Task: estimate the revTPSS result for ordered PbHf0.5Ti0.5O3 (R3m).
Answer: calculated largest spacing between adjacent energy levels near the Fermi level 2.601 eV and calculated occupied-unoccupied gap 2.601 eV

Task: estimate the rev-vdW-DF2 result for PbSnO2 (P4mm).
Answer: volume 19 A^3/atom

Task: estimate the AM05 result for Cd substituting for Ga (4-fold site) in GaAlO3 (Cm) (1 in 6).
Answer: total magnetization of the cell 1 Bohr magnetons and maximum local spin moment 0.186 Bohr magnetons

Task: estimate the DFT-PBE result for the (010) surface of Li2HfO3 (C2/c) (13.4 Å film).
Answer: calculated lowest direct band-gap energy E_dir 3.206 eV

Task: estimate the DFT (LDA) result for the Na3Cl2Br (110) surface (I4/mmm) (5.7 Å slab).
Answer: ionisation energy 7.0 eV

Task: estimate the DFT-r2SCAN result for a neutral vacancy on the Ru sublattice (VRu) in FeSi-type RuSi (supercell of 32 atoms, under silicon-rich conditions) (remark: doubtful: it includes the strain energy of another functional's geometry).
Answer: formation enthalpy 0.3 eV

Q: What does PBE+D3(BJ) give for a two-dimensional crystal of In2Te3 (R-3m) (3-layer stack)?
A: The E_vac − EF is 5.2 eV.

Q: What does DFT-r2SCAN give for a substitutional Ta impurity at the Zr site (TaZr) in ordered Hf0.75Zr0.25N (P4/mmm) (substituted fraction x = 1/4)?
A: The density of states within about 0.4 eV of the Fermi energy is 0.313 states/eV per atom.

Q: What does DFT (LDA) give for the CuSi2P3 (11-20) surface (P3m1) (5.6 Å slab) (remark: doubtful: it includes the strain energy of another functional's geometry)?
A: The surface energy γ is 0.8 J/m².

Task: estimate the DFT (LDA) result for a neutral Se vacancy (site 5 of 5) in Cd6SSe5 (Cm) (24-atom cell, from the pure elements).
Answer: formation enthalpy 2.6 eV

Q: What does r2SCAN+D4 give for the (110) surface of MgO (F-43m) (6.5 Å film)?
A: The CBM depth below vacuum is 2.4 eV.
Experimentally, MgO (Fm-3m) has an electron affinity of 0.85 eV.

Q: What does DFT-PBEsol give for Al5Ni4Co (P4/mmm)?
A: The volume is 12 A^3/atom.

Task: estimate the WC result for ordered Al0.25In0.5Ga0.25P (P-42m).
Answer: electron effective mass m* 0.19 m_e

Q: What does DFT-r2SCAN give for RuCo3 (Pm-3m) (remark: doubtful: it includes the strain energy of another functional's geometry)?
A: The enthalpy of mixing ΔH_mix with respect to pure Fm-3m cobalt and Fm-3m ruthenium is 116.8 meV atom⁻¹.

Q: What does vdW-DF-cx give for a neutral vacancy on the Cu sublattice (VCu) (site 1 of 6) in Cu6SeS5 (P3m1) (relative to the pure elements, supercell of 36 atoms) (remark: doubtful: it includes the strain energy of another functional's geometry)?
A: The formation enthalpy is 0.3 eV.

Q: What does rev-vdW-DF2 give for a sheet of alpha-GeSe (Pnma) (2 layers)?
A: The energy of cleavage is 0.5 J/m².

Task: estimate the DFT-PBE result for GaAl2In2ScN6 (Cm).
Answer: longitudinal sound speed in the polycrystalline material 6.924 km s⁻¹, transverse acoustic velocity vT in polycrystalline form 3.670 km s⁻¹ and Debye temperature from elastic constants 517.2 K

Task: estimate the SCAN result for a neutral vacancy on the As sublattice (VAs) (site 3 of 6) in ordered In0.5Ga0.5As (P1) (relative to the pure elements, supercell of 24 atoms) (remark: doubtful: it includes the strain energy of another functional's geometry).
Answer: formation enthalpy 2.7 eV

Q: What does PET-MAD-S 1.6 (machine-learned potential) give for MoGeSi (Fdd2)?
A: The E_form is -0.2 eV atom⁻¹.

Task: estimate the DFT-PBE result for a substitutional Ta impurity at the Ir site (TaIr) (site 1 of 2) in Ir3RuO8 (Cmmm) (substituted fraction x = 1/6).
Answer: density of states within about 0.4 eV of the Fermi energy 0.459 states/eV per atom

Q: What does DFT-r2SCAN give for the (010) surface of Zr3TiN2 (Amm2) (11.5 Å film)?
A: The density of states within about 0.2 eV of the Fermi energy is 0.751 states/eV per atom.

Task: estimate the HSE03 result for the monoclinic HfO2 (001) surface (P2_1/c) (5.2 Å slab) (remark: doubtful: the cells may differ in a second way, such as a distortion that only some of them made, so their differences needn't come from the stated change).
Answer: ionisation energy 8.1 eV

Q: What does PBE+D3(BJ) give for ZnCuO2 (P-4m2) (with +1% equibiaxial strain applied parallel to (001))?
A: The density of states within about 0.4 eV of the Fermi energy is 0.586 states/eV per atom.

Q: What does DFT-PBE give for Mg3Cd3S3Te2Se (P31m)?
A: The E_form is -0.8 eV atom⁻¹.